NiRuSc₂ in P4/mmm was studied in AM05, where its atomic volume equals 16 Å3/atom.

Experiment gives unstrained AlLi (NaTl type, Fd-3m) a resistivity of 10 μΩ cm (approximate value). beta-AlLi in Fd3̄m (+0.75% biaxial strain in the (110) plane) was studied in r²SCAN, where its ρ(300 K) equals 39 uOhm cm.

AsLiSn in R3̄m (-3% biaxial strain in the (10-10) plane) was studied in PET-OMAD-S (machine-learned potential), where its atomic volume equals 21 Å3/atom.

Mg3Hf3Cu3ZnIn2 in Imm2 was studied in GGA-PBEsol, where its polycrystalline longitudinal sound velocity equals 4.213 km s⁻¹, its transverse sound velocity v_t of the polycrystalline aggregate equals 2.213 km s⁻¹ and its Debye characteristic temperature from elastic data equals 283.6 K.